Simulation summary

1. SiO₂ on polar GaN surfaces, O atom (bonded to 1 H at 0.97 Å and 2 Si at 1.78 Å; 1.9 Å from the defect's centre; 2.8 Å into the amorphous SiO2 from the interface at the Ga face (0001) of GaN) at a Ga dangling bond (backed by three N) with added H (charge +2; 1.1 Å into the amorphous SiO2 from the interface at the Ga face (0001) of GaN) in a stack: r²SCAN ΔSCF on HSE06 geometries (remark: atoms' shifts narrowly missed their lab check; one small model of the interface; the passivant doesn't stay bonded at the defect; a bond of the stack has broken; the defect has rebonded away from its first site) O 1s binding energy shift relative to the average inside the defect-free amorphous SiO₂ 3.92 eV
2. beta-gallia, carbon–carbon complex (C_O–C_O), charge -2, at a 3-fold site of O, Ci but nearly C2h symmetry, local vibrational mode: the 3rd highest of 3, shared by the defect's C and C: r²SCAN (remark: its lab check passed, but had no case like this; may lie within the host's longitudinal optical band) ω_harm 826 cm^-1